rev-vdW-DF2 run on Al₄GaPt [P4/mmm] finished: density of states within about 0.2 eV of the Fermi level = 0.261 states/eV per atom
r2SCAN meta-GGA run on InAl2NSb2 [Imm2] finished: density of states within about 0.2 eV of the Fermi level = 0.057 states/eV per atom
MS-B86bl run on YSc2InN [P4/mmm] finished: density of states within about 0.2 eV of the Fermi level = 0.483 states/eV per atom
r2SCAN+SOC run on ordered GaP₀.₂Sb₀.₈ [R3m], on the lattice of In5PSb4 finished: density of states within about 0.2 eV of the Fermi level = 0.047 states/eV per atom
GGA-PBEsol run on CsF2 [I4/mmm] finished: density of states within about 0.2 eV of the Fermi level = 0.460 states/eV per atom, mean Fermi velocity = 4.977 10⁵ m/s
OFR2 run on MoPt₂ [Immm], -2% uniaxial strain along [010] finished: density of states within about 0.2 eV of the Fermi level = 0.614 states/eV per atom, mean Fermi velocity = 5.204 10⁵ m/s, energy relative to the unstrained cell = 5.056 meV/atom, uniaxial stress, positive in tension = -5.281 GPa
HSE06 hybrid DFT run on CoMgMnNi [F-43m] finished: density of states within about 0.2 eV of the Fermi level = 0.562 states/eV per atom, spin polarisation near the Fermi level = -51.43 %, largest spin moment on one atom = 4.109 μB
DFT-LDA run on C₂NTi₃ [P-3m1], +2.4% uniaxial strain along [1-100], other dimensions held finished: density of states within about 0.2 eV of the Fermi level = 0.246 states/eV per atom
r2SCAN meta-GGA run on Nb₃Zr₅ [P4/mmm] finished: density of states within about 0.2 eV of the Fermi level = 1.693 states/eV per atom
HSE06 hybrid DFT run on VSi [P213], on the lattice of WSi finished: density of states within about 0.2 eV of the Fermi level = 0.351 states/eV per atom
r2SCAN+SOC run on AgSbSn₂ [P4/mmm] finished: density of states within about 0.2 eV of the Fermi level = 0.533 states/eV per atom, mean Fermi velocity = 9.034 10⁵ m/s
r2SCAN meta-GGA run on CdCoNiPb [F-43m], on the lattice of CdRhNiPb finished: density of states within about 0.2 eV of the Fermi level = 0.387 states/eV per atom, mean Fermi velocity = 5.961 10⁵ m/s, spin polarisation near the Fermi level = -22.54 %, largest spin moment on one atom = 1.675 μB